DFT results

Ni8As6BiSb in Fmm2 / PBE / energy of formation -0.23 eV/atom
tetragonal ordered SrHf<sub>0.5</sub>Zr<sub>0.5</sub>O<sub>3</sub> in I4/m / PBE / lattice constant a 5.797 Å / lattice constant c 8.364 Å
half-Heusler BiMgNi (110), 4.4 Å film / PBE / work function 4.00 eV
ScInN2 in I41/amd / MACE-MPA-0 (machine-learned potential) / elastic constant C44 127.2 GPa
tetragonal AsNb<sub>2</sub>O<sub>10</sub>P in P-4m2 / MACE-MPA-0 (machine-learned potential) / bulk modulus 87 GPa
triclinic ordered PbS<sub>0.8</sub>Te<sub>0.2</sub> in P-1 / PBE / calculated band gap 0.57 eV
trigonal MoN<sub>5</sub>Ta<sub>2</sub>W<sub>2</sub> in P3m1, neutral N-site vacancy (V<sub>N</sub>) (site 4 of 5), 40-atom cell, from the pure elements / PET-MAD-S 1.6 (machine-learned potential) / defect formation energy 1.79 eV
tetragonal Fe<sub>2</sub>Ni<sub>3</sub>PdRu<sub>2</sub> in P4mm / PBEsol (remark: doubtful: it includes the strain energy of another functional's geometry) / energy of formation 0.12 eV/atom
NbTi3O8 in P2/m, neutral O vacancy (site 1 of 4), 24-atom cell, from the pure elements / PBE / defect formation energy 5.21 eV
Mg2SnSiO6 in R3 / rSCAN (remark: doubtful: it includes the strain energy of another functional's geometry) / energy of formation -2.59 eV/atom
ordered ScSbSe<sub>0.25</sub>S<sub>1.25</sub>Te<sub>1.5</sub>, sheet / PET-OMat-S (machine-learned potential) / energy of mixing from Sc2Sb2Se3Te3 and Sc2Sb2S3Te3 as such sheets -3.971 meV/atom
orthorhombic Ge<sub>6</sub>HfTa<sub>2</sub> in C222, neutral Ge-site vacancy (V<sub>Ge</sub>) (next to 5 Ge, 3 Hf and 2 Ta), 36-atom cell / PBEsol / mean outward shift of the defect site's first shell of neighbours -0.043 Å / largest shift of a host atom 0.187 Å
PbS (lead sulfide), (110) film, about 8 Å thick, with Ge for the outermost Pb / HSE06 / calculated band gap 1.47 eV
CuPt-ordered In<sub>0.5</sub>Ga<sub>0.5</sub>As, neutral In-site vacancy (V<sub>In</sub>), 28-atom cell, from the pure elements / PET-OMat-S (machine-learned potential) / defect formation energy 2.72 eV
tetragonal PbSnTe<sub>2</sub> (110) in P4/mmm, 13.0 Å film / PBE / mean distance to the nearest neighbour 3.076 Å / distance between the film's outermost nuclei 9.961 Å / shortest distance between two atoms 3.018 Å
hexagonal Mg<sub>2</sub>O<sub>12</sub>PbS<sub>3</sub> in P6<sub>3</sub>/m, neutral H interstitial (H<sub>i</sub>), 36-atom cell / PW91 / net spin moment of the cell 1 μB / largest spin moment on one atom 0.748 μB
ZrTiO4 in I41/a / rigid-ion Morse (force field) / volume 11.0 Å³/atom
trigonal CuLiSn<sub>2</sub> (11-20) in P-3m1, 8.5 Å film / PBE / surface energy 0.65 J/m2
rhombohedral ordered Cd<sub>0.8</sub>Hg<sub>0.2</sub>S in R3m / PBEsol / energy of formation -0.53 eV/atom
AsBrSb<sub>4</sub>Te<sub>4</sub>, neutral Te-site vacancy (V<sub>Te</sub>) (site 1 of 4) in a sheet, 20-atom cell / r²SCAN (remark: doubtful) / electron affinity 5.19 eV
FeB-type titanium monosilicide (100), 6.5 Å film / PBE (remark: doubtful) / density of states within about 0.2 eV of the Fermi level 0.583 states/eV per atom
rhombohedral Bi<sub>2</sub>MgO<sub>6</sub>Ti (11-20) in R-3, 11.3 Å film / PBEsol / surface energy 0.94 J/m2
rhombohedral CrSiTe<sub>3</sub> (chromium silicon telluride) in R-3, sheet, 2 layers / LDA / ionization energy 5.30 eV
monoclinic ordered AlP<sub>0.25</sub>As<sub>0.75</sub> (010) in Cm, 4.0 Å film / r²SCAN / mean distance to the nearest neighbour 2.342 Å / distance between the film's outermost nuclei 2.552 Å / shortest distance between two atoms 2.287 Å
YB6 in Pm-3m, (111) surface, 4.7 Å film / LDA / density of states within about 0.2 eV of the Fermi level 0.237 states/eV per atom
cubic Zr<sub>3</sub>N<sub>4</sub> (zirconium(IV) nitride) in I-43d, neutral Li interstitial (Li<sub>i</sub>), 28-atom cell, Zr-rich / PBE (remark: doubtful: it includes the strain energy of another functional's geometry) / defect formation energy 0.86 eV
α-titanium trichloride, sheet, 1 layer / r²SCAN / electron affinity 5.05 eV
trigonal ordered CdS<sub>0.75</sub>Se<sub>0.25</sub> in P3m1, Au substitutional on Cd (Au<sub>Cd</sub>) (site 4 of 4), 25% Au / HSE06+D3(BJ) / calculated widest gap near the Fermi level 0.470 eV / calculated gap between filled and empty levels 0.000 eV
trigonal ordered LiFeSTe<sub>0.25</sub>Se<sub>0.75</sub> in P3m1 / SevenNet-0 (machine-learned potential) / energy of formation -0.50 eV/atom
trigonal MoSiSn (0001) in P3<sub>2</sub>12, 9.3 Å film / vdW-DF-cx (remark: doubtful: it includes the strain energy of another functional's geometry) / surface energy 1.57 J/m2
BaCuNiAs2 in I-4m2, (100) surface, 8.4 Å film / PBE / work function 3.84 eV
tetragonal CN<sub>3</sub>Nb<sub>2</sub>Ti<sub>2</sub> in I4/mmm / PBEsol / density 6.904 g/cm³ / mean distance to the nearest neighbour 2.143 Å / lattice constant a 4.319 Å / lattice constant c 8.654 Å / mean distance from N to its 6 nearest neighbours 2.166 Å / mean distance from C to its 6 nearest neighbours 2.144 Å